Simulation summary

Task: estimate the r²SCAN result for a hexagonal Lu3In(0001) slab (space group No. 194).
Answer: work function Φ 3.71 eV